zincblende indium arsenide (F-43m), Al_In, neutral
functional: r2SCAN
remark: the host's gap nearly or wholly closes in this functional
stretching force constant between Al and As (the 4 nearest As): 4.9 eV/Å²